First-principles data

Within r²SCAN, C$_2$HfSi in P$\bar{4}$m2, no. 115 ((001) plane strained biaxially by +1%) is found to have a (001) out-of-plane strain of -0.873 %.
ScInN2 in P4/mmm (-3% biaxial strain in the (001) plane) was studied in GGA-PBEsol, where its (001) out-of-plane strain equals 2.624 %.